Calculated properties

## grain boundary diffusion of N along the Σ5 (310)[001] symmetric tilt grain boundary in fcc Cu
r2SCAN meta-GGA results
remark: this method missed its lab check
barrier to interstitial diffusion of N along [001]: 0.64 eV
barrier to interstitial diffusion of N along [1-30]: 1.03 eV

## N diffusion along the coincidence interface of Mo(110) with N-terminated TiN(111), 14:13 surface unit cells, twist angle 0.8°, in-plane strain in TiN of 0.2% and -2.7%
RPBE results
remark: the same calculation in r2SCAN missed its lab check; an idealized interface
barrier to interstitial diffusion of N along [-111]: 1.94 eV
barrier to interstitial diffusion of N along [1-12]: 1.94 eV

## N GB diffusion in fcc Rh (along the Σ3(112)[1-10] STGB)
RPBE results
remark: the same calculation in r2SCAN missed its lab check
barrier to interstitial diffusion of N along [1-10]: 0.39 eV
barrier to interstitial diffusion of N along [11-1]: 1.24 eV